DFT results

gaseous tetrakis(dimethylamido)hafnium (Hf(NMe2)4), Hf atom (bonded to 4 N), isolated molecule; RPBE ΔSCF on r²SCAN+rVV10 geometries (remark: its lab check passed, but lacked some of these elements; less sure for a transition metal in a compound); hafnium 4f7/2 core-electron binding energy shift (ΔCEBE) from Hf bonded to 4 Cl in gaseous HfCl4 -3.91 eV
clean (110) surface of molybdenum, MoOF4 adsorbed on a full inhibitor layer of acetylacetone (enol) (bound by Hacac → C5H7O2* + ½ H2; 3.3 per nm²), less one molecule per cell,, 1.54 nm² cell; optB88-vdW//r²SCAN+rVV10 (remark: not checked against measurements; its electronic state is in doubt); energy change on adsorption of the intact molecule (negative if bound) -2.79 eV
2H-MoS2 [P63/mmc], interstitial H, 2H polytype, at the measured lattice, charge -1, atom: S with 1 H at 1.44 Å and 3 Mo at 2.43 to 2.74 Å, 1.4 Å from the defect; r²SCAN; S Bader charge q (ground state) -0.43 e; defect-induced change in the Bader charge on sulfur 0.19 e
zinc blende indium phosphide [F-43m, #216], In vacancy (V_{In}), net spin 2 μB at charge -1 and 1 μB at charge -2; HSE (remark: the same atoms are lower as another defect; the spin is unsure; such energies were too low in their lab check); vertical emission energy for recombination of a conduction band electron with the defect in charge state -1 0.28 eV; vertical photoionization energy for hole emission from charge state -1 1.07 eV
α-cristobalite SiO2(101) bearing 4.9 single silanols per nm², after substitution of 1.2 OH per nm² by Cl, 1.63 nm² cell; r²SCAN+rVV10; shift of the vacuum level from the unmodified surface, relative to the potential deep in the slab 0.14 eV
B2 ScRu [Pm-3m, #221]; RPBE + Boltzmann transport (remark: the same calculation in r2SCAN missed its lab check); electron-phonon resistivity ρ_e-ph at T = 295 K 8.56 μΩ-cm; electron-phonon resistivity ρ_e-ph at T = 373 K 11.0 μΩ-cm; electron-phonon resistivity ρ_e-ph at T = 673 K 19.1 μΩ-cm
bare RuAl(110), surface Ru atom (bonded to H, 6 Al and 4 Ru; level with the adsorbate-free surface's top heavy atom) beside reacted dicobalt hexacarbonyl tert-butylacetylene (split into C10H9Co2O4 (on Al and Ru), 2 × CO (on Ru) and H (on Ru)), coverage 1.00 per nm²; RPBE ΔSCF on r²SCAN+rVV10 geometries (remark: its lab check passed, but had no case like this; its calibration, in a metal, may not carry over; other products may be lower); ruthenium 3d5/2 electron binding energy below the Fermi level after calibration against a single experimental peak 278.60 eV
RhAl (rhodium aluminide) [Pm-3m, #221], free-standing 0.58 nm diameter [100] nanowire, 6 atoms per repeat, as Al3Rh3, 300 K, current along the wire; r²SCAN (remark: not checked against measurements); ballistic conductance at E − E_F = -0.2 eV 3.87 G₀; ballistic conductance at E − E_F = -0.1 eV 3.10 G₀; ballistic conductance at E − E_F = +0.1 eV 3.36 G₀; ballistic conductance at E − E_F = +0.2 eV 3.02 G₀
gaseous HfCl4(PH3), name: tetrachloro(phosphine)hafnium; binary-encounter-Bethe (BEB) theory on Hartree-Fock orbitals with an ωB97M-V threshold (remark: not checked against measurements; Hartree-Fock's electronic state may differ from DFT's); electron-impact ionisation rate coefficient for Maxwellian electrons at kT = 2 eV 2.9e-16 m³/s; electron-impact ionisation rate coefficient for Maxwellian electrons at kT = 3 eV 3.1e-15 m³/s; electron-impact ionisation rate coefficient for Maxwellian electrons at kT = 5 eV 2.4e-14 m³/s; electron-impact ionisation rate coefficient for Maxwellian electrons at kT = 10 eV 1.3e-13 m³/s
InGaZnO4 (IGZO) [P2/m, #10], Ga-site Fe (Fe_{Ga}), Ga and Zn ordered in rows, charge +1, spin 2, about Cs symmetry, nucleus: Zn with 4 O at 1.97 to 2.00 Å, 3.33 Å from the atom with the most spin, mean of 2 alike; DD-PBE0 on HSE06 geometries; ∫(ρ↑ − ρ↓) dV over the atom's Voronoi cell 0.007 electrons
F adatom on Ti(0001); GGA-PBEsol (remark: the program warned about an electronic state); shortest interatomic distance to Ti at the equilibrium adsorption site (lowest in energy) 2.07 Å; Δz from the clean surface's topmost atom, at the most stable binding site 1.25 Å; adatom local spin magnetic moment, magnitude, by Hirshfeld analysis at the energetically most favorable site 0.01 μ_B; ΔE_hcp-fcc 0.230 eV
amorphous InGaO_x (In/Ga = 1/1), Ga atom (bonded to 4 O; 2.60 Å from the defect) at an O vacancy (charge +2; the missing O was bonded to 2 In and 1 Ga; nearest metals In at 2.1 Å, In at 2.4 Å, Ga at 2.6 Å, Ga at 3.6 Å and In at 3.7 Å); r²SCAN (remark: not checked against measurements; a learned potential made the glass; includes a lasting rearrangement of the glass; without the cell's charged background, about 0.2 eV higher per unit of positive charge; with the core hole its sign may differ); Ga 1s binding energy shift in the initial-state approximation, relative to the Ga mean in the pristine film -0.15 eV; Ga 1s binding energy shift in the initial-state approximation, relative to the same atom without the defect -0.01 eV
Sc-substituted polar orthorhombic HfO2 with Sc on 12.5% of cation sites and 3.12% of the O sites vacant to compensate it, (111) film at 0% biaxial strain, one quasi-random Hf28Sc4O62 cell, single domain, axis 1 the long one and 3 along the polarization as counted from fluorite; r²SCAN+rVV10 (remark: not checked against measurements); elastic constant C11 380 GPa; elastic constant C22 399 GPa; elastic constant C33 398 GPa; elastic constant C23 131 GPa; elastic constant C13 114 GPa; elastic constant C12 149 GPa
substrate-free Hf0.5Zr0.5O2 film with a thickness of 6 cation layers, cut parallel to the (001) plane of the polar Pca21 crystal, polar axis c, Hf and Zr in alternate planes, with 1 × (3 O replaced by 2 N) on each face per 26 Å² cell, faces named by its polarization as cut; one-shot HSE06 on r²SCAN+rVV10 orbitals and geometries (remark: not checked against measurements; the film left that phase as it relaxed, and what it became depends on the search); excess energy normalised to surface area, averaged over both sides, taking the crystal and free NH3 and H2O at 0 K as zero 4.549 J/m2; relative energy (references: monoclinic P21/c bulk, free NH3 and free H2O, 0 K) 1318.2 meV per cation
fragmentation of surface-bound [Al(CH3CH(CH2)CH3)2(acac)] into Al(CH3CH(CH2)CH3)2 and acac adsorbates on the aluminum/cobalt-terminated (110) facet of CoAl, acac: acetylacetonate; RPBE//rev-vdW-DF2 (remark: the program warned about an electronic state; DFT didn't follow the whole path); apparent activation energy relative to the gas-phase reactant 1.80 eV
OSiO surface species on an Al3Ti(110) slab with aluminum termination; r²SCAN+rVV10//rev-vdW-DF2 (remark: the same calculation in rev-vdW-DF2 missed its lab check; the surface itself rearranges); ΔE_form with H2O, SiH4 and H2 gases as the energy reference -2.89 eV
TS2 (Si–N bond cleavage, SiCN model cluster Si(NH2)3-NHSi(CH3)3, aqueous F⁻ etchant), 3 further explicit waters, etchant at 1 mol/L, associative path; at this point: H transfer; B3LYP-D4/C-PCM; r(Si–N_leaving) 1.935 Å; magnitude of the unstable-mode frequency 1057 cm-1
gaseous Mg(C8H20N2)(hfac)2 (C8H20N2 has SMILES CCN(CC)CCN(C)C), from the crystal with space group P21/c, 4 formula units per primitive cell, an ordered model of a disordered crystal; rev-vdW-DF2; magnitude of the molecular dipole 7.64 D; mean Mg–O bond distance 2.053 Å; mean Mg–N bond distance 2.258 Å
La-substituted polar orthorhombic Hf0.5Zr0.5O2 with La on 6.25% of cation sites and 1.56% of the O sites vacant to compensate it, stress-free, one quasi-random Hf15Zr15La2O63 cell, single domain, axis 1 the long one and 3 along the polarization as counted from fluorite; r²SCAN+rVV10 (remark: not checked against measurements); elastic constant C44 87 GPa; elastic constant C55 81 GPa; elastic constant C66 114 GPa
beta-Si3N4 [P63/m], interstitial Fe, charge -2, spin 1, about Cs symmetry, nucleus: Si with 4 N at 1.71 to 1.74 Å, 3.69 Å from the atom with the most spin, mean of 2 alike; HSE; ∫(ρ↑ − ρ↓) dV over the atom's Voronoi cell -0.003 electrons; spin-up minus spin-down s occupation in the atom's PAW sphere -0.002 electrons; PAW-sphere p spin population of the atom -0.002 electrons
amorphous oxide with a metal composition of In:Ga:Zn = 2:1:2, Zn atom (neighbours O at 1.91, 1.94 and 2.04 Å; nearest metal Ga at 3.01 Å; 1.86 Å from the defect) at an O vacancy (charge +1; the missing O was bonded to 1 In, 1 Ga and 1 Zn; nearest metals Ga at 1.8 Å, Zn at 1.9 Å, In at 2.4 Å, Zn at 3.3 Å and Zn at 3.4 Å); HSE06 on r²SCAN geometries (remark: a learned potential made the glass; this form is never the stable one in HSE06); s-like net spin within the atom's PAW radius 0.045 electrons; atomic p spin population (PAW sphere) 0.049 electrons; local d spin magnetization in the PAW sphere 0.007 electrons
amorphous Al2O3 surface with an OH density of 7.2 nm⁻², Mo(CO)6 adsorbed on a full inhibitor layer of butylamine (bound by BuNH2 + OH* → C4H10N* + H2O; 3.6 per nm²), 1.11 nm² cell; transition-state theory on optB88-vdW//r²SCAN+rVV10 (remark: not checked against measurements; one patch of a glass that a learned potential made; the slab has a lower form; with estimated vibrations); E_a(molecular desorption, 250 °C) in the Arrhenius rate law 0.54 eV; common logarithm of k_des in s⁻¹ for the molecularly adsorbed species leaving intact at 150 °C 9.9; common logarithm of k_des in s⁻¹ for the molecularly adsorbed species leaving intact at 250 °C 11.2; common logarithm of k_des in s⁻¹ for the molecularly adsorbed species leaving intact at 350 °C 12.0
gas-phase dissociation ZrCp2Me2 → ZrCpMe2 + Cp; r²SCAN-D4//ωB97X-D3(BJ) (remark: not checked against measurements); dissociation energy at 0 K 4.12 eV
reaction of adsorbed H2 with adsorbed Cl to give adsorbed HCl and adsorbed H on Rh(111) pre-covered with 4.0 Cl atoms per nm², 1.01 nm² cell; rev-vdW-DF2 (remark: a stray imaginary mode, so a lower structure may lie near; DFT didn't follow the whole path); TS bond distance of the cleaving H–H bond 0.75 Å; TS H···Cl distance (bond formation) 3.96 Å; abs(ν_imag) at the TS, rigid slab 148 cm-1; transition-state net Bader charge of the adsorbate -0.38 e; ΔZPE‡ (forward) -0.08 eV